Calculated properties

PET-OMAD-S (machine-learned potential) run on TiMo2Al (P4/mmm) finished: modulus of rigidity (Hill average) = 61.42 GPa, polycrystalline Young's modulus (Hill) = 162.8 GPa, elastic stiffness c11 = 211.9 GPa, elastic stiffness c12 = 143.5 GPa, elastic stiffness c13 = 92.41 GPa, elastic stiffness c33 = 321.8 GPa
PET-OMAD-S (machine-learned potential) run on MgZnTe2 (R3m) finished: modulus of rigidity (Hill average) = 15.77 GPa, polycrystalline Young's modulus (Hill) = 41.86 GPa, elastic stiffness c11 = 64.35 GPa, elastic stiffness c12 = 28.79 GPa, elastic stiffness c13 = 26.33 GPa, elastic stiffness c33 = 73.31 GPa
PBEsol run on TiRuRhAl (P4mm) finished: modulus of rigidity (Hill average) = 109.0 GPa, polycrystalline Young's modulus (Hill) = 280.9 GPa, elastic stiffness c11 = 351.1 GPa, elastic stiffness c12 = 176.9 GPa, elastic stiffness c13 = 133.9 GPa, elastic stiffness c33 = 402.5 GPa
MACE-MPA-0 (machine-learned potential) run on NiAs-type NiS finished: modulus of rigidity (Hill average) = 28.49 GPa, polycrystalline Young's modulus (Hill) = 79.83 GPa, elastic stiffness c11 = 168.6 GPa, elastic stiffness c12 = 113.8 GPa, elastic stiffness c13 = 103.5 GPa, elastic stiffness c33 = 245.9 GPa